formula	case	method	remark	result
Mo(CO)6 on GaN(0001) terminated by a 3:1 mix of NH2 and NH3 on the top Ga atoms	associative (non-dissociative) adsorption at 0.95 nm⁻²	rev-vdW-DF2//r²SCAN+rVV10	not checked against measurements; the slab has an unscreened polarization field	Ead (negative values indicate attraction to the surface) -0.35 eV
N2 adsorbed on Ru(10-15) already carrying 8.9 NH adsorbates per square nanometre	in-plane cell area 1.35 nm²	RPBE//rev-vdW-DF2	the same calculation in rev-vdW-DF2 missed its lab check on clean surfaces	adsorption energy, with more negative values meaning stronger binding 0.62 eV; coverage-induced change in adsorption energy from the clean surface (positive if weaker) 0.75 eV
SiH4 adsorbed on Mo(110) precovered with 1.7 acac per nm²	1.75 nm² cell, acac: acetylacetonate	r²SCAN+rVV10//rev-vdW-DF2	the same calculation in rev-vdW-DF2 missed its lab check on clean surfaces; the layer rearranges into a higher form than its reference, and a lower one may exist; an adsorbed state may be short-lived; it may split as it lands; the search may have missed a lower arrangement of the layer	adsorption energy, with more negative values meaning stronger binding -2.66 eV
SiH4 on Rh(211) in the presence of preadsorbed acac (1.7 ligands/nm²)	1.78 nm² cell, acac: acetylacetonate	r²SCAN+rVV10//rev-vdW-DF2	the same calculation in rev-vdW-DF2 missed its lab check on clean surfaces; an adsorbed state may be short-lived; only a state on top of the layer, and a chemisorbed one may have been missed; it may split as it lands; the slab's lower magnetic state isn't used	adsorption energy, with more negative values meaning stronger binding -0.27 eV
Ni(CO)4 on the Al/Ni-terminated (110) surface of NiAl at an initial CO coverage of 4.3 nm⁻²	in-plane cell area 0.94 nm²	rev-vdW-DF2	this method missed its lab check on clean surfaces; an adsorbed state may be short-lived; it may split as it lands	adsorption energy, with more negative values meaning stronger binding -1.40 eV; coverage-induced change in adsorption energy from the clean surface (positive if weaker) 0.32 eV
CH2CHCCH_ads on iridium (100)	-	optB88-vdW//rev-vdW-DF2	the same calculation in rev-vdW-DF2 missed its lab check	adsorption energy, with more negative values meaning stronger binding -4.29 eV; ΔEf [CH4(g)/H2(g) reference] 2.51 eV
Al/Ru-terminated RuAl(110) with adsorbed AlCl3	-	RPBE//rev-vdW-DF2	the same calculation in rev-vdW-DF2 missed its lab check	adsorption energy, with more negative values meaning stronger binding -1.22 eV; formation energy referenced to solid Al and gas-phase HCl and H2 -4.11 eV
SiMe3Cl adsorbed on GaAs(110), with one OH on each top Ga and one H on each top As	associative (non-dissociative) adsorption at 0.74 nm⁻²	rev-vdW-DF2//r²SCAN+rVV10	not checked against measurements; the surface is metastable, as it has a lower form; at best metastable, as a reacted form is lower in r2SCAN+rVV10	Ead (negative values indicate attraction to the surface) -0.45 eV